When a (010) slab of ZnBa2Si2O7 in C2/c is calculated with DFT-r2SCAN, the surface energy is 0.84 J m-2.
We ran DFT-HSE06 on In2O5P in P-1 and found that its calculated minimum direct energy gap is 3.72 eV.
When Zr10In3Sb3 in P-62m is calculated with r2SCAN+rVV10, the net magnetic moment μ is 0.00 μB/atom.
When silver tetracyanoaurate(III) in P2/c is calculated with DFT-r2SCAN, the formation energy is 0.56 eV atom⁻¹.